Q: What does r²SCAN+rVV10 give for monoclinic Ba6Se3I2 (C2/m, no. 12)?
A: The Fermi-level density of states is 0.51 per eV per atom.